Calculated properties

1. V3W3Ge2(10-10) [R32], 7.9 Å film: HSE work function 4.27 eV
2. Pd2NiSn4(10-11) [R-3m], 3.6 Å film: HSE work function 4.30 eV